{"formula": "ordered Ge0.75Si0.25", "sg": "P-3m1", "case": "+0.8% uniaxial strain along [0001]", "xc": "DFT (PBE)", "V/N [A^3/atom]": 23}